We ran r²SCAN on In₂Au₂La (#129) and found that its density of states at the Fermi level is 0.55 per eV per atom. We ran r²SCAN on rutile PtO₂ and found that its imaginary dielectric function ε2 (interband only) at 0.5 eV is 4.2, its imaginary dielectric function ε2 (interband only) at 0.75 eV is 2.0, its imaginary dielectric function ε2 (interband only) at 1 eV is 1.2, its imaginary dielectric function ε2 (interband only) at 1.25 eV is 0.90, its imaginary dielectric function ε2 (interband only) at 1.5 eV is 0.80 and its imaginary dielectric function ε2 (interband only) at 2 eV is 1.4.